Gd,Ce-codoped m-ZrO2 (P21/c), 6.25% Gd and 3.12% Ce per cation site, compensating V_O on 1.56% of O sites, zero pressure, one Zr29Gd2CeO63 SQS
functional: DFT (r2SCAN)
remark: not checked against measurements
energy relative to the polar Pca21 phase: -27.3 meV per formula unit

ZrO2 in the antipolar Pbca structure with a cation-site Si doping level of 3.12%, zero pressure, one Zr31SiO64 SQS
functional: DFT (r2SCAN)
remark: not checked against measurements
energy relative to the polar Pca21 phase: 5.0 meV per formula unit

Hf0.5Zr0.5O2 in the antipolar Pbca structure with a cation-site Ti doping level of 9.38%, zero pressure, one Zr15Hf14Ti3O64 SQS
functional: HSE06 on r2SCAN+rVV10 geometries
remark: not checked against measurements
energy relative to the polar Pca21 phase: 1.1 meV per formula unit

La:ZrO2 in the antipolar Pbca phase, 6.25 cation% La, with compensating V_O on 1.56% of O sites, zero pressure, one Zr30La2O63 SQS
functional: r2SCAN+rVV10
remark: not checked against measurements
energy relative to the polar Pca21 phase: -6.1 meV per formula unit

P21/c ZrO2 with 6.25% of the cations replaced by Te, zero pressure, one Zr30Te2O64 SQS
functional: DFT (PBEsol)
remark: not checked against measurements
energy relative to the polar Pca21 phase: -53.3 meV per formula unit

antipolar orthorhombic (Pbca) HfO2 with Dy on 6.25% of the cation sites and compensating vacancies on 1.56% of the O sites, stress-free, one quasi-random Hf30Dy2O63 cell
functional: DFT (LDA)
remark: not checked against measurements
energy relative to the polar Pca21 phase: -10.8 meV per formula unit

Al,Ce-codoped m-HfO2 (P21/c), 12.5% Al and 6.25% Ce per cation site, compensating V_O on 3.12% of O sites, zero pressure, one Hf26Al4Ce2O62 SQS
functional: DFT (LDA)
remark: not checked against measurements
energy relative to the polar Pca21 phase: -42.8 meV per formula unit

antipolar orthorhombic (Pbca) HfO2 with In on 12.5% of the cation sites and Ta on 12.5% of the cation sites, stress-free, one quasi-random Hf24In4Ta4O64 cell
functional: HSE06 on r2SCAN+rVV10 geometries
remark: not checked against measurements
energy relative to the polar Pca21 phase: -9.5 meV per formula unit